BaWN3 (space group P1, #1) by DFT-r2SCAN => average volume per atom 19.2 Å³ per atom
CrNiIr2 (space group P4/mmm) by DFT-r2SCAN => formation energy from the elements -0.12 eV per atom
Rb10Te4S (space group I4/m) by r2SCAN+rVV10 => electric field gradient V_zz at Te -1.04 ×10²¹ V/m², (V_xx − V_yy)/V_zz at the Te site 1, electric field gradient V_zz at S 0.015 ×10²¹ V/m², (V_xx − V_yy)/V_zz at the S site 0.00, size of the S NMR quadrupolar coupling C_Q 0.026 MHz, highest S NQR frequency 0.013 MHz
Ni2PdZn3 (space group P4/mmm) by DFT-r2SCAN => intraband plasma frequency 6.38 eV, rms band velocity at the Fermi level 7.92 ×10⁵ m/s, ρ_0λ product 10.5 ×10⁻¹⁶ Ω m², ω_p,min 5.71 eV, ħω_p (max) 7.55 eV, ρλ along the most favorable axis 7.99 ×10⁻¹⁶ Ω m²
BaPbIn2Br6 (space group R3) by r2SCAN+rVV10 => energy above the convex hull 91 meV atom⁻¹, cohesion energy 3.24 eV per atom, ρ_calc 5.01 g/cm^3, energy of formation including the spin-orbit interaction -1.260 eV per atom
Ba9Y2Si6O24 (space group R-3, #148) by DFT-r2SCAN => energy above the convex hull 5 meV atom⁻¹, cohesion energy 6.33 eV per atom, ρ_calc 5.05 g/cm^3
C5H12MnN2O9 (space group P-1, #2) by DFT-HSE06 => calculated energy gap 3.69 eV
CaIrAl6 (space group P4/mmm) by DFT-r2SCAN => Im ε_inter at ħω = 3 eV 14, Im ε_inter at ħω = 5 eV 5.5
NaRhSeS (space group R3m, #160) by DFT-r2SCAN => energy above the convex hull 38 meV atom⁻¹, cohesion energy 3.86 eV per atom, ρ_calc 5.08 g/cm^3
NaAgCdS2 (space group P3m1, #156) by DFT-HSE06 => calculated minimum vertical gap between the valence and conduction bands 0.94 eV, calculated band gap in the presence of spin-orbit coupling 0.88 eV
PtSbS (space group P213, #198) by DFT-r2SCAN => Pt 5d projected DOS at the Fermi level (states/eV per Pt atom) 0.51, Sb 5s projected DOS at the Fermi level (states/eV per Sb atom) 0.14, Sb 5p projected DOS at the Fermi level (states/eV per Sb atom) 0.18, S 3p projected DOS at the Fermi level (states/eV per S atom) 0.35
BiSc4TeSe2 (space group P2/m, #10) by DFT-r2SCAN => first-neighbor distance r(Sc–Se) 2.72 Å, first-neighbor distance r(Bi–Sc) 2.96 Å, first-neighbor distance r(Sc–Te) 2.99 Å
C2H6Se2 (space group Fdd2, #43) by r2SCAN+rVV10 shifted to the HSE06 gap => index of refraction along a at a wavelength of 589 nm 1.82, refractive index for 589 nm light polarised parallel to the b-axis 2.32, n_c(589 nm) 1.82
LaCeO2I2 (space group P4mm, #99) by r2SCAN+rVV10 => avg. Bader charge (La) 2.05 e, avg. Bader charge (Ce) 2.03 e, avg. Bader charge (O) -1.34 e, avg. Bader charge (I) -0.70 e
Y2NiF8 (space group C2/m, #12) by r2SCAN+U => elastic stiffness constant C11 208 GPa, elastic stiffness constant C12 31.3 GPa, elastic stiffness constant C13 83.0 GPa, elastic stiffness constant C22 217 GPa, elastic stiffness constant C23 60.6 GPa, elastic stiffness constant C33 120 GPa
Tl2AuAsS4 (space group P21/m) by r2SCAN+rVV10 => average volume per atom 25.3 Å³ per atom